Computed values

CaO₆SrTi₂ (#121) (-1.6% biaxial strain parallel to (001)) was studied in DFT-LDA (remark: doubtful), where its hole mass (harmonic mean over directions) equals 1.061 m_e.
SnCO4 (C2/m) was studied in r2SCAN meta-GGA (remark: doubtful), where its hole mass (harmonic mean over directions) equals 2.275 m_e.